According to r²SCAN+rVV10, AsPaTe in No. 139 has a net magnetic moment of 0.00 μB per atom.
According to r²SCAN+rVV10, BaCu2InSe4 in No. 121 has a mean Bader charge (Ba) of 1.45 e, a mean Bader charge (Cu) of 0.48 e, a mean Bader charge (In) of 1.12 e and a mean Bader charge (Se) of -0.88 e.
At the r²SCAN level, AlMn2Ni in No. 119 shows an interband ε2 (3 eV) of 18 and an interband ε2 (5 eV) of 8.3.
At the r²SCAN level, B2Ir2NpRh in No. 65 shows a mean Bader charge (Np) of 1.47 e, a mean Bader charge (Rh) of -0.32 e, a mean Bader charge (Ir) of -0.57 e and a mean Bader charge (B) of 0.00 e.